| compound | system | theory | remark | result |
|---|---|---|---|---|
| N2H4* → 2 NH2* on F-precovered Mo(110) (7.1 F/nm²) | supercell area of 1.12 nm² | rev-vdW-DF2 | this method missed its lab check on clean surfaces' barriers; the layer rearranges into a higher form than its reference, and a lower one may exist; any barrier to entering the layer is left out | TS energy vs. gas-phase reactant -1.34 eV |
| methylated silica glass (SiCOH) with three Si atoms per methyl group (simulation cell Si30C10O55H30) | one Xe atom, lowest-energy solute site in one amorphous cell, centred 2.72 Å from the nearest atom of the solute-free host, minimum solute–host separation r(Xe–H) = 3.14 Å | r²SCAN+rVV10 | not checked against measurements; the glass is a bond-switching model | solution energy E_sol (gas-phase reference, negative = bound) -0.28 eV; zero-point energy correction to the solution energy 0.01 eV |